Calculated properties

When MgGa2 [P63/mmc] is calculated with r²SCAN, the calculated E_gap is 0.00 eV. We ran r2SCANh on LiCaP [P63/mmc] and found that its calculated E_gap is 2.05 eV.